With r2SCAN+rVV10, we obtain for Fddd Sc2Te3(001) covered by Fm-3m Pt(110) a shortest interatomic distance across the interface of 2.54 Å and an interface dipole of 0.77 eV.

With r2SCAN+rVV10, we obtain for P-1 Mg2V2O7(010) covered by P4/mmm TiAl(101) a shortest interatomic distance across the interface of 1.86 Å and an interface dipole of -0.60 eV.

Calculations on P-1 Fe3Al2Si3(001) covered by P6/mmm YGa2(11-20) with r2SCAN+rVV10 yield a shortest interatomic distance across the interface of 2.34 Å and an interface dipole of -0.20 eV.

With r2SCAN+rVV10, we obtain for R-3m RbLuSe2(0001) covered by Fm-3m LaSe(100) a shortest interatomic distance across the interface of 3.52 Å and an interface dipole of 0.84 eV.

With r2SCAN+rVV10, we obtain for C2/m SrBi2O4(100) covered by Pnma Ru2Si(010) a shortest interatomic distance across the interface of 2.25 Å and an interface dipole of 2.09 eV.

Calculations on Fmmm Rb2P3(111) covered by C2/m TiO(20-1) with r2SCAN+rVV10 yield a shortest interatomic distance across the interface of 2.58 Å and an interface dipole of 0.62 eV.

With r2SCAN+rVV10, we obtain for Fm-3m CoO(100) covered by Immm V3B4(001) a shortest interatomic distance across the interface of 1.89 Å.

Calculations on I-42d CuAlTe2(103) covered by P4/mcc NbTe4(110) with r2SCAN+rVV10 yield a shortest interatomic distance across the interface of 2.62 Å and an interface dipole of -0.83 eV.